Simulation summary

first transition state in the aqueous cleavage of the Sn-O bond of Sn(OH)3-OZn(OH)(H2O)2 (a cluster model of an oxide of In, Ga, Zn or Sn, such as IGZO or ITO) by HCl, 3 further explicit waters, etchant at 1 mol/L, its parts already together, a path on which the metal first binds the new group; at this point: Sn-Cl forms / B3LYP-D4/C-PCM / Sn–O distance to the leaving group 2.121 Å / abs(ν_imag) 66 cm-1 / bond-forming Sn–Cl distance 3.309 Å / ∠(incoming group···central atom–leaving group) 69 deg
reaction Ru(C2H5)Cp(CO)2* → Ru(CH3CH)Cp(CO)2* + H* on Ru(0001) precovered with 1.9 (Cp) per nm², supercell area of 1.59 nm² / harmonic transition-state theory on r2SCAN+rVV10//rev-vdW-DF2 (remark: the same calculation in rev-vdW-DF2 missed its lab check on clean surfaces' barriers; may be too fast, as any rise to the separated fragments isn't counted) / log10 of the forward rate constant in s⁻¹ at 200 °C 9.1 / log10 of the forward rate constant in s⁻¹ at 300 °C 9.8 / log10 of the forward rate constant in s⁻¹ at 400 °C 10.4 / base-10 logarithm of the reaction probability per incident gas molecule at 300 °C, if not blocked by the layer 0.0
Ba-doped SrTiO3 perovskite (3 Ba replacing Sr per 4 f.u.), lowest arrangement found, (001) film clamped to the lattice of SrVO3, space group P4mm / r2SCAN+rVV10 (remark: not checked against measurements; functionals give different forms of the perovskite cell; for one orientation of the dopants) / average bond length d_av of Ba 2.787 Å / smallest nearest-neighbor distance around Ba 2.707 Å / effective co-ordination number of barium 11.2 / largest barium shift from the ideal position 0.20 Å / average bond length d_av of Sr 2.727 Å / smallest nearest-neighbor distance around Sr 2.632 Å
Al3Sc (space group Pm-3m, cubic), freestanding NW (wire axis ∥ [111], D = 0.78 nm), modeled as a periodic Al15Sc5 cell of 20 atoms / r2SCAN / broken-bond fraction of the ideal bulk-truncated structure (bulk bonds ≤ 3.47 Å) 37 % / fraction of atoms with CN < CN_bulk in the ideal bulk-truncated structure 90 %
amorphous Si3N4 with 4.3 NH2 and 4.3 NH per nm², (cyclopentadienyl)tris(dimethylamido)hafnium adsorbed on a full inhibitor layer of acetic acid (bound by AcOH + NH2* → C2H3O2* + NH3; 4.3 per nm²), 1.16 nm² cell / transition-state theory on HSE06-D3(BJ)//r2SCAN+rVV10 (remark: not checked against measurements; one patch of a glass that a learned potential made; the slab has a lower form; with estimated vibrations) / Arrhenius E_a for molecular desorption at 250 °C 0.79 eV / base-10 logarithm of the rate constant for desorption of the intact molecule in s⁻¹ at 150 °C 9.7 / base-10 logarithm of the rate constant for desorption of the intact molecule in s⁻¹ at 250 °C 11.5 / base-10 logarithm of the rate constant for desorption of the intact molecule in s⁻¹ at 350 °C 12.7
H2S on hydroxyl-covered monoclinic HfO2 (-111) with μ1-OH, bridging OH and H2O densities of 2.3, 2.3 and 2.3 nm⁻², respectively, molecular adsorption, coverage 0.76 nm⁻² / r2SCAN+rVV10 (remark: at best metastable, as a reacted form is lower in r2SCAN+rVV10) / shortest S_ads–Hf_surf bond distance 2.88 Å / min. d(H···O), H-bond with the adsorbed molecule's S-H as the donor 2.18 Å / largest Δd(S-H) on adsorption 0.007 Å
clean W(110) surface, reaction [CHO2]* + MoCl5 → Cl* + [CHO2]MoCl4* at a full inhibitor layer of HCOOH (bound by HCOOH → CHO2* + ½ H2; 7.4 per nm²), less one molecule per cell,, A = 1.48 nm², P = 10 Pa / transition-state theory on rev-vdW-DF2//r2SCAN+rVV10 (remark: not checked against measurements; the product can fall back, so it assumes a further step that takes 1 s; with estimated vibrations) / log10 of net reaction events per site per second at 250 °C, disregarding competing reactions -2.6 / log10 of net reaction events per site per second at 400 °C, disregarding competing reactions -4.1 / log10 of net reaction events per site per second at 550 °C, disregarding competing reactions -6.0
interstitial O in amorphous In-Ga-O with an In/Ga atomic ratio of 1/2 / HISS (remark: a learned potential made the glass; not checked against measurements, and a related check on crystals missed) / std. dev. of the charge-state transition level ε(0/-2) over sites 0.23 eV / standard deviation over sites of the (0/-2) transition level above the valence band maximum 0.24 eV
a-InGaZnO4 (cooling rate 270 K/ps), Ga atom (with a share of the trapped electrons; neighbours O at 1.90, 1.95 and 1.95 Å; nearest metal In at 2.92 Å; 1.5 Å from the defect) at an O vacancy (charge 0; the missing O was bonded to 1 In, 1 Ga and 2 Zn; nearest metals Ga at 1.5 Å, In at 1.9 Å, Zn at 2.2 Å, Zn at 2.5 Å and In at 3.5 Å) / HSE06 ΔSCF on r2SCAN geometries (remark: not checked against measurements; a learned potential made the glass) / gallium 2p core-level binding energy minus its mean value in the film without defects -0.25 eV
a free-standing (112) film of 8 cation layers cut from tetragonal (P42/nmc) ZrO2, indexed on a 3.6 × 3.6 × 5.2 Å cell, with 3 NH3 taken up on each face per 37 Å² cell / r2SCAN+rVV10 (remark: not checked against measurements; it may have no barrier to the lower form; only metastable) / d_1,2 (cation layers numbered from the surface, mean of both surfaces) 1.608 Å / d_2,3 (cation layers numbered from the surface, mean of both surfaces) 1.927 Å / d_3,4 (cation layers numbered from the surface, mean of both surfaces) 1.776 Å / d_4,5 (cation layers numbered from the surface, mean of both surfaces) 1.847 Å
bare C54-TiSi2(001), reaction Hf(NMe2)4 → C8H23HfN4* + H* (by C-H scission; Hf(NMe2)4 = tetrakis(dimethylamido)hafnium) at a full inhibitor layer of (dimethylamino)trimethylsilane (bound by SiMe3(NMe2) → SiC3H9* + C2H6N*; 1.3 per nm²), 1.57 nm² cell / r2SCAN+rVV10 (remark: not checked against measurements; the slab has a lower form) / ΔE_TS (vs. separated reactants) 0.37 eV / activation energy E_a referenced to the adsorbed state 1.09 eV / change in transition-state energy on inhibition, inhibited minus uninhibited, most favourable site on each surface 2.83 eV / reaction energy from the separated reactants to the adsorbed products -0.12 eV
antiparallel bilayer of SnS2 on ZrS2 in AbC CbA stacking, anion positions in capital letters, lowest plane first, strained to remove the lattice mismatch / rev-vdW-DF2 (remark: not checked against measurements) / electrostatic potential offset between vacuum plateaus (top minus bottom) 96.9 mV
gaseous WOF2 / PBE0-D3(BJ) / μ 1.37 D / HOMO energy level -7.03 eV / calculated E_LUMO − E_HOMO 3.88 eV / ZPE 18.3 kJ/mol / standard molar entropy at 298 K 310 J/(mol K)
rutile TiO2 with 1 Be for Ti and 2 Ta for Ti in 8 formula units, lowest arrangement found, stress-free, space group Cm, the ideal rutile cell's axes a ≤ b / PBEsol (remark: not checked against measurements; the rutile cell is partly reconstructed; undoped rutile TiO2 comes out much too soft; includes local shifts around the defects) / average polar shift of Ti in the a direction 0.026 Å / mean Ti polar displacement ⟨u_b⟩ 0.028 Å / avg. Ti polar shift ∥ c 0.000 Å
the gas-phase dissociation RhCp(C2H4)(CO) → RhCp(C2H4) + CO / B2GP-PLYP-D3(BJ)//ωB97X-D3(BJ) (remark: not checked against measurements) / BDE at 0 K 2.34 eV
ferroelectric orthorhombic (Pca2_1) HfO2 with 3.12% uncompensated oxygen vacancies (per O site), (111) film at -2% biaxial strain, Hf32O62 cell, uniform polarization reversal with the polar and spacer layers swapping roles / LDA (remark: not checked against measurements) / switching barrier E_b 67.0 meV per formula unit / energy of the polarization-reversed state with respect to the starting state, for a fixed dopant arrangement 9.9 meV per formula unit / spontaneous polarisation along c, taken as half the switched charge 62.0 μC/cm2